First-principles data

Within r2SCAN meta-GGA, K₂TcBr₂F₄ (space group C2/m, #12) is found to have a theoretical E_g^dir of 2.28 eV.
Within r2SCAN+rVV10, (O₂)SnF₅ (space group C2, #5) is found to have a hydrostatic pressure coefficient of the energy gap of -24.2 meV/GPa, a theoretical dE_g/d ln V of 0.55 eV, a theoretical direct-gap volume deformation potential a_V of 0.52 eV, a slope of ln(magnetic moment) vs. ln(volume) of 0.21 and a hydrostatic bulk modulus of 22.7 GPa.
99Ru Mössbauer spectroscopy of ZrRuZn₄ (space group F4̄3m, #216) was studied in r2SCAN meta-GGA, where its isomeric shift of ruthenium referred to Ru metal equals -0.63 mm/s and its quadrupolar coupling constant at the Ru nucleus equals 0.00 mm/s.
Within HSE06 hybrid DFT, BaTaNbS6 (space group P3) is found to have a theoretical E_g^dir of 2.01 eV, a bandgap calculated with spin–orbit coupling (SOC) of 1.73 eV and a theoretical E_g^dir (with SOC) of 1.94 eV.
Within r2SCAN meta-GGA, LiNb₃Cl₈ (space group Cmce, #64) is found to have a V/N of 24.1 Å³/atom.
Zr₃Co₇Cu₂ (space group R3̄m, #166) was studied in r2SCAN with spin–orbit coupling, where its μ₀M_spin equals 0.46 T.
RhMoO4 (space group I41md) was studied in r2SCAN+U, where its valence-band hole effective mass within the ab plane equals 1.4 m_0 and its c-axis hole effective mass equals 1.3 m_0.
Sr₂YBiO₆ (space group Fm3̄m, #225) was studied in r2SCAN with spin–orbit coupling, where its spin splitting of the valence band equals 0.00 meV, its valence-band spin-splitting constant equals 0.00 eV Å, its spin-orbit-induced spin splitting in the conduction band equals 0.00 meV and its conduction-band spin-splitting coefficient α equals 0.00 eV Å.
Within r2SCAN meta-GGA, YRuCu (space group Cmcm, #63) is found to have a ΔE_f of -0.21 eV per atom.
LaPt₂Sn (space group P6₃/mmc, #194) was studied in r2SCAN meta-GGA, where its ΔE_f equals -1.01 eV per atom.
NH₄InCl₄ (space group I4₁/a, #88) was studied in r2SCAN+rVV10, where its shear modulus equals 6.0 GPa, its Young's modulus equals 16.2 GPa, its Poisson ratio equals 0.34, its crystal density equals 2.51 g cm⁻³, its hydrostatic bulk modulus equals 16.7 GPa and its universal anisotropy index (5G_V/G_R + K_V/K_R − 6) equals 1.2.
Within r2SCAN+rVV10, Ac₂Ni₂I (space group P6̄m2, #187) is found to have a N_6d(E_F) of Ac in states/(eV·Ac atom) of 0.69, a N_5f(E_F) of Ac in states/(eV·Ac atom) of 0.087, a N_3d(E_F) of Ni in states/(eV·Ni atom) of 0.87 and a N_5p(E_F) of I in states/(eV·I atom) of 0.063.